DFT results

wolfram [Im$\bar{3}$m], randomly placed I atoms on W sites, 6.0 defects per 100 lattice sites by DFT-PBEsol => DOS at E$_F$ 0.48 states/(eV atom)
aqueous oxidation of the Si-Sb bond of Si(OH)3-SbH2 (a cluster model of antimony-doped silicon) by H2O2, extra explicit H2O: 3, etchant: 1 mol/L, path: alternative to lowest found, mechanism: multistep oxidation by LC-ωPBE-D3(BJ)/SMD//B3LYP-D4 (remark: this method missed its lab check; rough, as a constrained structure stands in for a saddle) => Δ‡G at 25 °C (greatest increase from the reactants or any preceding local minimum) 140.0 kJ mol⁻¹